Computed values

When Sn substituting for Sb in Sr3SbBr3 (Pm-3m) (1 in 4) is calculated with MACE-MPA-0 (machine-learned potential), the energy of substitution is 1.48 eV.